Formula  Space group  Case  Method  Remark  Result
HfWRuC  P-6m2  -  SevenNet-l3i5 (machine-learned potential)  -  arithmetic mean of the Voigt and Reuss shear moduli 54.04 GPa; VRH Young's modulus 151.6 GPa; C11 316.0 GPa; C12 190.0 GPa; C13 253.3 GPa; C33 348.2 GPa
NiAs-type PtSn  P63/mmc  -  PET-OMat-S (machine-learned potential)  without LO-TO splitting  highest Γ-point phonon frequency 180 1/cm
PbBrI  R-3m  at 3 gigapascals  HISS  -  calculated bandgap energy 2.76 eV
GaAl2PBi2  P3m1  -  PET-OMAD-S (machine-learned potential)  -  arithmetic mean of the Voigt and Reuss shear moduli 21.08 GPa; VRH Young's modulus 55.21 GPa; C11 74.90 GPa; C12 34.01 GPa; C13 30.78 GPa; C33 95.21 GPa
TaNi2Si2  I4/mmm  -  vdW-DF2  -  ΔHf -0.23 eV atom⁻¹
AgCuAl2O4  P-6m2  -0.5% biaxial strain in the (0001) plane  rMS-RPBEl  -  average volume per atom 10.7 Å³/atom
Ir2Au  Fd-3m  -  r²SCAN+rVV10  -  density of states within about 0.2 eV of the Fermi energy 1.035 states/eV per atom; electron spin polarization in an energy window around EF -51.44 %; maximum local spin moment 0.662 μ_B
MoGeAs  P4/nmm  constrained to the NbGeAs lattice  HSE06  -  calculated bandgap energy 0.00 eV
BaMg2PtAu  I4mm  -  optB88-vdW  -  average volume per atom 24.4 Å³/atom
SrCaMgPSb  Cmc21  -  PET-OMAD-S (machine-learned potential)  -  B0 40 GPa
Sc2InYN4  C2/m  -  r2SCAN  -  effective mass of electrons 0.43 m_e
IrAgCu3  Cm  +3.6% biaxial strain in the (001) plane  LDA  -  calculated bandgap energy 0.00 eV
CaHfCu2  P4/mmm  -  r2SCAN  -  ΔHf -0.07 eV atom⁻¹
Ru3ZnAl4  Pmmm  -  r²SCAN+SOC  -  ΔHf -0.63 eV atom⁻¹
Sc2In2Al3N7  R3m  -  PBEsol  -  effective mass of electrons 0.53 m_e
TaTi5C3N3  P4mm  -  r²SCAN+SOC  -  ΔHf -1.44 eV atom⁻¹